Computed values

crystal  method  result
D03 Fe3Si  r2SCAN  bulk modulus 176 GPa
Fm-3m Pt(100) on P21/c NdS2(010), fit 3  r²SCAN+rVV10  shortest distance across 2.22 Å; interface dipole 1.79 eV